First-principles data

Compound	Case	Functional	Remark	Result
amorphous oxide with a metal composition of In:Ga:Zn = 1:3:6	Zn atom (bonded to 4 O; 2.40 Å from the defect) at interstitial H (charge -1; as a hydroxyl; nearest metals Zn at 2.4 Å, Zn at 2.4 Å, In at 2.6 Å, Zn at 2.7 Å and Zn at 2.7 Å)	HSE06 on r²SCAN geometries	such values missed their lab check; a learned potential made the glass; metals trap two of the electrons, and in HSE06 such forms are almost never as stable as charge +1	⁶⁷Zn quadrupolar coupling constant C_Q 25.4 MHz
a-InGaZnO₄ cooled at a rate of 3 × 10¹² K/s	Zn atom (bonded to 4 O; 3.12 Å from the defect) at an O vacancy (charge 0; the missing O was bonded to 1 Ga and 3 Zn; nearest metals Ga at 1.6 Å, Zn at 1.8 Å, Zn at 1.8 Å, Zn at 3.1 Å and Ga at 3.4 Å)	LAK on r²SCAN geometries	such values missed their lab check; a learned potential made the glass	⁶⁷Zn quadrupolar coupling constant C_Q -28.1 MHz
amorphous oxide with a metal composition of In:Ga:Zn = 2:1:2	Zn atom (with a share of the trapped electrons; neighbours O at 1.94, 1.99 and 2.17 Å; nearest metal In at 2.54 Å; 3.84 Å from the defect) at interstitial H (charge -1; as a hydroxyl; nearest metals Zn at 2.4 Å, In at 2.5 Å, Zn at 2.7 Å, Zn at 2.7 Å and In at 2.9 Å)	LAK on r²SCAN geometries	such values missed their lab check; a learned potential made the glass; metals trap two of the electrons, and in HSE06 such forms are almost never as stable as charge +1; includes a lasting rearrangement of the glass	⁶⁷Zn quadrupolar coupling constant C_Q -22.9 MHz; electric field gradient asymmetry parameter 0.81
amorphous oxide with a metal composition of In:Ga:Zn = 1:1:2	Zn atom (bonded to 5 O at 2.03 to 2.09 Å), no defects, quench #2	r²SCAN with semicore states	such values missed their lab check; a learned potential made the glass	⁶⁷Zn quadrupolar coupling constant C_Q 18.2 MHz